DFT results

Crystal	Case	Theory	Remark	Result
α-cristobalite SiO2(101) surface with 4.9 single silanol groups per nm²	surface O atom (bonded to H and Si, and to Y of the adsorbate; donating an H bond to O; 0.1 Å below the adsorbate-free surface's top heavy atom) beside the adsorbed product of the step O-Y(C5H5)2* + O3 → O-Y(C5H5)(C5H5O3)* (earlier: YCp3 binds at O-H and loses Cp as CpH), adsorbed at an areal density of 0.61/nm²	PBEsol ΔSCF on r²SCAN+rVV10 geometries	its lab check passed, but had no case like this; the product may have lower forms	O 1s binding energy (referenced to the vacuum level of the adsorbate-free surface, calibrated to one measured line) 539.07 eV; O 1s chemical shift referenced to the substrate's own O 1s line 1.12 eV
the reaction Mo(NH)Br4* → Mo(HBr)NBr3* on Mo/N-terminated β-Mo2N(001)	-	RPBE//rev-vdW-DF2	no saddle was found on the path	activation energy along the proposed path, from the adsorbed reactant 1.50 eV
clean monoclinic HfO2(001) substrate after MoCl5 adsorption	molecular adsorption, coverage 0.95 nm⁻²	rev-vdW-DF2//r²SCAN+rVV10	not checked against measurements; the surface is metastable, as it has a lower form	adsorption energy, negative when adsorption is favourable -3.12 eV
Si3Ge (P-4m2) with a substitutional Zn concentration of 7.5×10²⁰/cm³ (2.08% of Si lattice sites)	chemically ordered alloy, supercell of neutral dopants, mm2 dopant site with 2 Si and 2 Ge nearest neighbors, lattice constants from undoped r2SCAN, SOC not included	r2SCAN	not checked against measurements; another form is close in energy, and other methods may prefer it	rigid-band E_V − E_F of the undoped host at the same hole density 0.430 eV; g(E_F) of the undoped host in the rigid-band model at equal hole concentration 5.9e+21 per eV per cm³
vapor-phase conversion of IrCl(CO)2 into IrH(CH3)Cl(CO)2 via CH4 oxidative addition	-	ωB97X-D3(BJ)	-	net atomic charge of Ir in the product from Hirshfeld population analysis 0.21 e
adsorbate-free anatase TiO2(101)	ordered monolayer of the phosphonic acid C11H26NO3P (R-PO(OH)2 → RPO3H* + H*, R = 11-aminoundecyl, H* on a surface anion), coverage 2.58 molecules nm⁻², 1 per surface cell	BEEF-vdW on rev-vdW-DF2 geometries	this kind of calculation missed its lab check; such changes were mostly too negative	Φ_coated − Φ_uncoated (step in E_vac at zero band bending) -1.59 eV
aqueous-phase Si–H hydrolysis by H2O in the SiH(SiH3)F-H cluster model of Si	neat H₂O, associative path, 3 added explicit H₂O	B3LYP-D4/C-PCM	this method missed its lab check	G(top) − G(bottom) at 25 °C for the two points that set the ωB97M-V barrier 78.8 kJ mol⁻¹
am-Al2O3 with a surface F concentration of 7.2 at./nm²	intact adsorbed W(CO)6, adsorbed at an areal density of 0.90/nm²	r²SCAN on r²SCAN+rVV10 geometries	one small patch, and a learned potential made the glass; the surface is metastable, as it has a lower form	vacuum level (VL) shift due to the adsorbate, referenced to the adsorbate-free surface -0.91 eV